DFT results

intermetallic Mg₃Ga₈ (space group No. 71) | DFT-r2SCAN | nearest neighbours (Ga–Ga) 2.39 Å | nearest neighbours (Mg–Ga) 2.98 Å
FeAt₃O₉ (space group No. 173) | DFT-r2SCAN | nearest neighbours (At–O) 1.95 Å | nearest neighbours (Fe–O) 2.00 Å